First-principles data

- amorphous In-Ga oxide (In:Ga = 1:5), O atom (bonded to 1 In and 2 Ga at 1.83 to 2.10 Å), defect-free, quenched sample 4: r2SCAN with semicore states (remark: such values missed their lab check; a learned potential made the glass) quadrupole coupling C_Q of ¹⁷O 5.72 MHz